Hf₄ZnP (I422) was studied in DFT-r2SCAN, where its bulk modulus equals 138 GPa.
Pt₅AgZn₆ (Cmmm) was studied in DFT-r2SCAN, where its mean Bader basin volume (Pt) equals 18.6 Å³, its mean Bader basin volume (Ag) equals 15.8 Å³ and its mean Bader basin volume (Zn) equals 10.5 Å³.
MgNiPd4Ga2 (P4/mmm) was studied in DFT-r2SCAN, where its reflectance (450 nm) equals 56 %, its reflectance (550 nm) equals 60 %, its reflectance (633 nm) equals 66 % and its reflectance (650 nm) equals 67 %.
RbCeMnSe₃ (Cmcm) was studied in r2SCAN+rVV10, where its elastic constant (C11) equals 62.8 GPa, its elastic constant (C12) equals 15.8 GPa, its elastic constant (C13) equals 11.8 GPa, its elastic constant (C22) equals 29.2 GPa, its elastic constant (C23) equals 10.0 GPa and its elastic constant (C33) equals 70.8 GPa.